Calculated properties

Bi2O2Se (bismuth oxyselenide) (I4/mmm); a symmetry test for piezoelectricity; magnitude of the longitudinal piezoelectric coefficient d33 along c 0.0 pC/N; max. k_t² 0.0 %; maximum d33 over all orientations 0.0 pC/N; maximum longitudinal piezoelectric stress coefficient 0.00 C m⁻²; maximum piezoelectric voltage constant g33 over all directions 0 mV m/N; piezoelectric d coefficient for hydrostatic loading 0.0 pC/N
NaLi3I4 (Pmn21); r2SCAN+rVV10, for one domain at 0 K; magnitude of the longitudinal piezoelectric coefficient d33 along c 30.7 pC/N